Computed values

U2Cu4Bi5 [I4/mmm] by PET-OMat-S (machine-learned potential) (remark: not the ground state) → C44 19.70 GPa, νH 0.342, speed of sound (longitudinal, polycrystalline) 2.858 km/s, aggregate shear-wave velocity VS 1.401 km/s, θD from the mean sound velocity 163.5 K